Relaxed structures from a DFT study of Mn at the coincidence interface of Ru(0001) with O-terminated α-quartz SiO2(0001)

They can include metastable forms and reference structures, such as a clean host or a free molecule. Learned potentials proposed many of the starting structures, and made any amorphous part.

A periodic cell (MnO48Ru91Si20, net moment 3.1 μB), relaxed in r2SCAN with the first 25 atoms held:
160
Lattice="9.4652 2.342 0 -6.7608 7.0261 0 0.3336 -0.0335 25.4261" pbc="T T T"
Si 2.09 1.326 21.896
Si 6.592 3.058 21.914
Si 3.557 6.033 21.892
Si -1.089 5.077 21.99
O 6.552 4.449 22.728
O 3.452 4.636 22.679
O 1.813 2.608 22.83
O -4.709 7.048 22.891
O 6.249 1.89 23.028
O -1.665 6.231 23.013
O 3.222 7.204 22.991
O -0.812 3.856 23.058
Ru -3.401 7.061 24.588
Ru -0.599 7.055 24.646
Ru 7.449 2.318 24.739
Ru -0.624 2.4 24.715
Ru 2.076 2.408 24.726
Ru 4.856 2.367 24.683
Ru -1.95 4.682 24.677
Ru 0.694 4.678 24.705
Ru 3.458 4.68 24.659
Ru 6.185 4.686 24.655
Ru 2.101 7.044 24.679
Ru -5.979 7.071 24.673
Ru 4.692 7.06 24.674
Ru 1.767 0.837 1.284
Ru -2.315 3.182 1.296
Ru 0.405 3.18 1.319
Ru 3.119 3.185 1.3
Ru 5.811 3.207 1.312
Ru 8.526 3.179 1.291
Ru -3.658 5.542 1.258
Ru -0.958 5.545 1.281
Ru 1.755 5.523 1.274
Ru 4.465 5.528 1.275
Ru -2.298 7.863 1.274
Ru 0.403 7.867 1.322
Ru 3.09 7.875 1.305
Ru -0.947 2.412 3.437
Ru 1.769 2.412 3.421
Ru 4.462 2.411 3.42
Ru 7.175 2.423 3.434
Ru -2.308 4.76 3.408
Ru 0.415 4.762 3.416
Ru 3.115 4.757 3.426
Ru 5.806 4.766 3.425
Ru -6.351 7.104 3.427
Ru -3.642 7.098 3.415
Ru -0.946 7.099 3.424
Ru 1.759 7.089 3.425
Ru 4.469 7.096 3.415
Ru 1.774 0.855 5.559
Ru -2.292 3.204 5.555
Ru 0.416 3.203 5.56
Ru 3.123 3.204 5.556
Ru 5.825 3.202 5.569
Ru 8.532 3.199 5.556
Ru -3.641 5.544 5.555
Ru -0.94 5.543 5.555
Ru 1.768 5.542 5.56
Ru 4.473 5.547 5.558
Ru -2.289 7.884 5.553
Ru 0.412 7.882 5.553
Ru 3.121 7.881 5.564
Ru 0.427 0.084 7.682
Ru -0.937 2.428 7.687
Ru 1.777 2.424 7.671
Ru 4.492 2.427 7.687
Ru 7.184 2.427 7.684
Ru -2.277 4.769 7.698
Ru 0.412 4.776 7.685
Ru 3.136 4.777 7.692
Ru 5.83 4.765 7.698
Ru -3.624 7.1 7.69
Ru -0.935 7.107 7.698
Ru 1.769 7.117 7.691
Ru 4.484 7.108 7.694
Ru 1.807 0.846 9.79
Ru -2.283 3.2 9.826
Ru 0.419 3.205 9.78
Ru 3.152 3.225 9.791
Ru 8.545 3.224 9.803
Ru 4.487 5.549 9.848
Ru -3.625 5.551 9.847
Ru 1.795 5.559 9.8
Ru -2.277 7.891 9.832
Ru 0.403 7.892 9.831
Ru 3.131 7.883 9.806
Ru 5.838 3.208 9.851
Ru -0.945 5.576 9.864
Ru 0.403 0.08 11.794
Ru 1.787 2.426 11.769
Ru 4.47 2.444 11.845
Ru 0.478 4.761 11.782
Ru 1.741 7.127 11.83
Ru -0.881 2.454 11.863
Ru 7.279 2.468 11.86
Ru -2.306 4.685 11.89
Ru 3.128 4.756 11.854
Ru 5.848 4.819 11.909
Ru -3.588 7.124 11.897
Ru 4.469 7.176 11.867
Ru -0.889 7.131 12.01
O 4.418 1.07 13.504
O 8.843 2.214 13.574
O -3 3.504 13.631
O 1.294 4.704 13.718
O 0.391 7.094 13.704
O -4.821 5.401 13.816
O -0.48 2.486 14.027
Mn 1.385 2.938 14.21
O 3.169 3.164 14.511
Si -0.389 0.988 14.685
Si -3.859 4.431 14.669
Si 0.886 5.955 14.721
Si 4.253 2.021 14.836
O 1.208 1.22 15.201
O 5.679 2.666 15.239
O 2.179 6.434 15.547
O -2.781 5.261 15.562
O -0.16 5.261 15.724
O 4.751 5.868 15.72
O 8.216 2.96 15.976
O 3.664 1.171 16.104
Si 6.721 2.578 16.47
Si -1.527 4.977 16.528
Si 3.357 5.901 16.52
Si 2.13 1.093 16.592
O 3.019 4.417 17.044
O -0.095 8.102 17.048
O -1.549 3.451 17.07
O -4.986 6.708 17.205
O 1.692 2.291 17.583
O 6.402 3.657 17.621
O -1.533 5.98 17.791
O 3.4 6.829 17.841
Si -2.238 2.564 18.245
Si 2.297 3.646 18.258
Si -0.793 7.323 18.289
Si 3.877 8.231 18.462
O 4.827 1.208 18.942
O 1.164 4.568 18.948
O 6.129 5.785 19.014
O 2.607 8.992 19.091
O -1.088 2.052 19.253
O 3.342 3.292 19.411
O 0.373 7.009 19.355
O -4.389 5.756 19.536
Si 1.15 5.776 20.042
Si -0.414 0.851 20.1
Si 4.322 2.218 20.084
Si -3.556 4.527 20.182
O 2.624 6.173 20.558
O 0.991 1.329 20.711
O 5.558 3.035 20.689
O -2.105 4.931 20.756
O 3.556 1.372 21.213
O 8.059 2.739 21.285
O 0.357 5.381 21.38
O 5.062 6.285 21.395

A slab (MnO48Ru90Si20, net moment 3 μB), relaxed in r2SCAN with the first 25 atoms held:
159
Lattice="9.4652 2.342 0 -6.7608 7.0261 0 0 0 37.14" pbc="T T F"
Si 2.09 1.326 15.209
Si 6.592 3.058 15.228
Si 3.557 6.033 15.206
Si -1.089 5.077 15.303
O 6.552 4.449 16.041
O 3.452 4.636 15.992
O 1.813 2.608 16.143
O -4.709 7.048 16.205
O 6.249 1.89 16.342
O -1.665 6.231 16.326
O 3.222 7.204 16.305
O -0.812 3.856 16.372
Ru -3.401 7.061 17.901
Ru -0.624 2.4 18.028
Ru 2.076 2.408 18.04
Ru 4.856 2.367 17.996
Ru -1.95 4.682 17.99
Ru 0.694 4.678 18.018
Ru 3.458 4.68 17.973
Ru 6.185 4.686 17.969
Ru 2.101 7.044 17.993
Ru -5.979 7.071 17.987
Ru -0.599 7.055 17.959
Ru 4.692 7.06 17.988
Ru 7.449 2.318 18.052
O -1.025 1.634 6.49
O 3.564 2.668 6.597
O -4.171 4.883 6.567
O 0.584 6.057 6.556
O 0.008 7.236 7.492
O -1.496 2.72 7.585
O 3.093 3.8 7.642
O -4.775 6.006 7.556
Si -0.615 1.429 8.041
Si 4.04 2.575 8.142
Si -3.838 4.815 8.147
Si 0.907 6.048 8.14
O 0.882 1.581 8.559
O 5.551 2.837 8.573
O -2.411 5.2 8.742
O 2.352 6.384 8.725
O 8.144 2.677 8.985
O 4.94 6.065 9.122
O 3.418 1.501 9.171
O 0.192 5.018 9.158
Si 6.691 2.54 9.669
Si 1.919 1.338 9.764
Si -1.271 4.872 9.828
Si 3.474 5.969 9.802
O -0.186 8.073 10.272
O -1.431 3.37 10.399
O 3.216 4.477 10.373
O -4.978 6.907 10.44
O 1.654 2.445 10.916
O 6.558 3.594 10.891
O -1.418 5.91 11.067
O 3.399 6.964 11.07
Si 2.364 3.746 11.547
Si -2.197 2.538 11.558
Si -0.811 7.322 11.561
Si -5.543 6.02 11.674
O 4.778 1.183 12.21
O 1.248 4.713 12.2
O 6.14 5.782 12.268
O 2.643 9.06 12.371
O -1.113 2.089 12.662
O 3.36 3.327 12.733
O -4.343 5.785 12.746
O 0.35 7.098 12.668
Si 1.144 5.863 13.337
Si -0.417 0.857 13.431
Si 4.315 2.207 13.367
Si -3.561 4.537 13.431
O 2.598 6.242 13.906
O 0.983 1.333 14.05
O 5.572 2.992 13.991
O -2.13 4.922 14.084
O 3.55 1.376 14.515
O 8.067 2.717 14.622
O 5.038 6.294 14.642
O 0.335 5.39 14.651
Ru -0.609 0.8 20.034
Ru 2.094 0.8 20.025
Ru -1.986 3.146 20.041
Ru 3.447 3.148 20.047
Ru -3.329 5.506 20.004
Ru -0.629 5.507 20.025
Ru 2.083 5.487 20.019
Ru 4.794 5.492 20.02
Ru -1.967 7.826 20.02
Ru 3.419 7.84 20.045
Ru 0.734 3.142 20.063
Ru 6.139 3.17 20.057
Ru 0.733 7.832 20.069
Ru -0.623 2.37 22.182
Ru 2.089 2.371 22.171
Ru 4.784 2.37 22.169
Ru 7.498 2.381 22.183
Ru -1.986 4.719 22.159
Ru 0.737 4.718 22.168
Ru 3.436 4.716 22.174
Ru 6.129 4.727 22.174
Ru -6.029 7.064 22.192
Ru -3.322 7.057 22.163
Ru -0.623 7.058 22.17
Ru 2.082 7.05 22.171
Ru 4.79 7.056 22.164
Ru -0.618 0.812 24.319
Ru 2.085 0.811 24.322
Ru -1.973 3.158 24.317
Ru 0.73 3.156 24.332
Ru 3.436 3.157 24.316
Ru 6.137 3.155 24.322
Ru -3.328 5.499 24.325
Ru -0.623 5.496 24.313
Ru 2.082 5.495 24.318
Ru 4.787 5.499 24.316
Ru -1.972 7.837 24.318
Ru 0.73 7.838 24.329
Ru 3.436 7.838 24.321
Ru 2.082 2.376 26.448
Ru 6.141 4.719 26.45
Ru -3.325 7.058 26.447
Ru 2.084 7.061 26.446
Ru 4.788 7.061 26.447
Ru -0.622 2.375 26.45
Ru 4.788 2.374 26.452
Ru 7.492 2.373 26.451
Ru -1.976 4.72 26.454
Ru 0.729 4.713 26.454
Ru 3.435 4.718 26.456
Ru -6.028 7.059 26.466
Ru -0.618 7.061 26.454
Ru -0.608 0.806 28.573
Ru 2.071 0.807 28.574
Ru 0.73 3.15 28.595
Ru -1.976 3.161 28.587
Ru 3.44 3.152 28.584
Ru 6.14 3.164 28.584
Ru -3.329 5.502 28.596
Ru -0.622 5.498 28.586
Ru 2.08 5.495 28.587
Ru 4.782 5.495 28.583
Ru -1.968 7.839 28.589
Ru 0.737 7.841 28.594
Ru 3.435 7.855 28.576
Ru -0.643 2.4 30.636
Ru 2.101 2.406 30.634
Ru 4.805 2.373 30.631
Ru 7.458 2.378 30.634
Ru -1.971 4.71 30.64
Ru 0.739 4.721 30.64
Ru 3.422 4.705 30.633
Ru 6.133 4.735 30.631
Ru 2.075 7.031 30.634
Ru 4.8 7.032 30.634
Ru -3.293 7.066 30.636
Ru -0.631 7.064 30.64
Mn -6.03 7.061 30.848

A slab (MnO48Ru91Si20, net moment 3.9 μB), relaxed in r2SCAN with the first 25 atoms held:
160
Lattice="9.4652 2.342 0 -6.7608 7.0261 0 0 0 37.14" pbc="T T F"
Si 2.09 1.326 15.209
Si 6.592 3.058 15.228
Si 3.557 6.033 15.206
Si -1.089 5.077 15.303
O 6.552 4.449 16.041
O 3.452 4.636 15.992
O 1.813 2.608 16.143
O -4.709 7.048 16.205
O 6.249 1.89 16.342
O -1.665 6.231 16.326
O 3.222 7.204 16.305
O -0.812 3.856 16.372
Ru -3.401 7.061 17.901
Ru -0.624 2.4 18.028
Ru 2.076 2.408 18.04
Ru 4.856 2.367 17.996
Ru -1.95 4.682 17.99
Ru 0.694 4.678 18.018
Ru 3.458 4.68 17.973
Ru 6.185 4.686 17.969
Ru 2.101 7.044 17.993
Ru -5.979 7.071 17.987
Ru -0.599 7.055 17.959
Ru 4.692 7.06 17.988
Ru 7.449 2.318 18.052
O -1.024 1.632 6.497
O 3.566 2.669 6.604
O -4.175 4.887 6.571
O 0.577 6.061 6.559
O -0.005 7.234 7.499
O -1.489 2.722 7.591
O 3.101 3.804 7.649
O -4.786 6.005 7.562
Si -0.61 1.43 8.047
Si 4.045 2.577 8.148
Si 0.898 6.047 8.144
Si -3.846 4.815 8.151
O 0.889 1.581 8.559
O 5.558 2.834 8.575
O 2.341 6.386 8.734
O -2.422 5.202 8.752
O 8.15 2.682 8.996
O 4.931 6.062 9.122
O 3.423 1.505 9.18
O 0.184 5.012 9.156
Si 6.695 2.538 9.674
Si 1.923 1.338 9.768
Si -1.277 4.87 9.832
Si 3.467 5.97 9.806
O -0.181 8.07 10.275
O -1.438 3.368 10.402
O 3.209 4.478 10.378
O -4.973 6.906 10.443
O 1.651 2.443 10.92
O 6.555 3.59 10.899
O -1.416 5.908 11.071
O 3.398 6.966 11.073
Si -2.201 2.537 11.562
Si 2.36 3.744 11.551
Si -0.81 7.32 11.564
Si -5.543 6.022 11.676
O 4.779 1.182 12.212
O 1.244 4.71 12.206
O 6.135 5.781 12.271
O 2.643 9.064 12.37
O -1.115 2.092 12.666
O 3.358 3.325 12.736
O -4.344 5.786 12.749
O 0.351 7.098 12.672
Si 1.144 5.862 13.341
Si -0.417 0.859 13.433
Si 4.316 2.206 13.368
Si -3.562 4.538 13.434
O 2.6 6.241 13.905
O 0.983 1.335 14.05
O 5.572 2.992 13.991
O -2.129 4.922 14.083
O 3.551 1.375 14.517
O 8.068 2.717 14.623
O 5.039 6.296 14.646
O 0.337 5.392 14.657
Ru -0.61 0.801 20.036
Ru 2.095 0.801 20.029
Ru -1.985 3.145 20.041
Ru 3.448 3.147 20.046
Ru -3.328 5.505 20.005
Ru -0.628 5.506 20.025
Ru 2.084 5.486 20.018
Ru 4.794 5.492 20.02
Ru -1.967 7.826 20.02
Ru 3.419 7.838 20.049
Ru 0.734 3.143 20.061
Ru 6.14 3.169 20.057
Ru 0.732 7.831 20.069
Ru -0.623 2.371 22.187
Ru 2.092 2.371 22.175
Ru 4.784 2.37 22.171
Ru 7.498 2.382 22.186
Ru -1.984 4.718 22.159
Ru 0.739 4.718 22.171
Ru 3.438 4.715 22.175
Ru 6.129 4.724 22.176
Ru 2.083 7.048 22.174
Ru -6.029 7.064 22.178
Ru -3.319 7.058 22.165
Ru -0.623 7.057 22.17
Ru 4.791 7.054 22.166
Ru -0.617 0.813 24.321
Ru 2.087 0.811 24.323
Ru -1.97 3.155 24.32
Ru 0.731 3.155 24.326
Ru 3.436 3.156 24.32
Ru 6.14 3.153 24.323
Ru -3.326 5.498 24.313
Ru -0.622 5.493 24.314
Ru 2.084 5.494 24.321
Ru 4.787 5.498 24.316
Ru -1.973 7.836 24.319
Ru 0.731 7.837 24.318
Ru 3.437 7.836 24.32
Ru -1.973 4.716 26.448
Ru 4.788 7.059 26.449
Ru -0.619 2.375 26.465
Ru 2.084 2.375 26.463
Ru 4.79 2.373 26.454
Ru 7.492 2.373 26.457
Ru 0.73 4.715 26.46
Ru 3.437 4.717 26.454
Ru 6.138 4.717 26.451
Ru -6.027 7.058 26.452
Ru -3.322 7.055 26.454
Ru -0.62 7.058 26.452
Ru 2.087 7.061 26.452
Ru -0.615 0.805 28.581
Ru 2.084 0.804 28.582
Ru -1.98 3.16 28.581
Ru 0.733 3.155 28.602
Ru 3.441 3.162 28.582
Ru 6.143 3.155 28.589
Ru -3.326 5.495 28.598
Ru -0.629 5.497 28.582
Ru 2.093 5.502 28.579
Ru 4.789 5.499 28.596
Ru -1.971 7.841 28.59
Ru 0.731 7.837 28.588
Ru 3.439 7.838 28.598
Ru 4.779 2.382 30.636
Ru 7.504 2.381 30.636
Ru -1.972 4.716 30.646
Ru 3.434 4.719 30.648
Ru 6.145 4.71 30.639
Ru -0.621 7.047 30.635
Ru -6.027 7.06 30.646
Ru -3.321 7.067 30.64
Ru 2.08 7.058 30.638
Ru 4.787 7.059 30.643
Ru -0.673 2.348 30.657
Ru 2.134 2.345 30.657
Ru 0.736 4.773 30.656
Mn 0.729 3.155 32.63
